Computed values

vdW-DF predicts that Ba2 O6 Sr1 W1 (space group C2/m) (remark: doubtful: the cell and its end members may not have kept one structure) has an energy of mixing from Ba3WO6 and Sr3WO6 in the C2/m structure of -64.97 meV/atom.